a free-standing (110) film of 6 cation layers cut from rutile (P42/mnm) GeO2, 2×1 cell, bare, doped with 2 N for O and 1 O vacancy per 36 Å² cell, dopants in the outermost cation layer; r2SCAN+rVV10 (remark: this method missed its lab check); segregation energy from the film's middle (negative if favorable): -0.987 eV per N
antipolar o-ZrO2 (001) film (Pbca, freestanding, 6 cation layers thick), indexed on a 10.1 × 5.3 × 5.1 Å cell, bare, doped with 2 N for O and 1 O vacancy per 53 Å² cell, dopants in the second cation layer; r2SCAN+rVV10 (remark: this method missed its lab check; includes a lasting rearrangement of the host; includes a move of the O vacancy to the surface; the doped film is only metastable with the dopants in the middle; includes a rearrangement of a face with the dopants in the middle); segregation energy from the film's middle (negative if favorable): -0.373 eV per N
slab model of the monoclinic Hf0.5Zr0.5O2 (-111) surface (P21/c, free-standing, 6 cation layers), Hf and Zr in alternate planes, bare, doped with 1 N for O and 1 F for O per 44 Å² cell, dopants in the outermost cation layer; PBEsol on r2SCAN+rVV10 geometries (remark: the same calculation in r2SCAN+rVV10 missed its lab check); segregation energy from the film's middle (negative if favorable): -0.694 eV per N
freestanding anatase-phase (I41/amd) TiO2 nanosheet with (101) faces and 6 cation layers, 2 × 1 lateral supercell, no passivation, N_O ×2 and V_O ×1 per 39 Å² cell, dopants in the second cation plane; r2SCAN on r2SCAN+rVV10 geometries (remark: the same calculation in r2SCAN+rVV10 missed its lab check); segregation energy from the film's middle (negative if favorable): 0.006 eV per N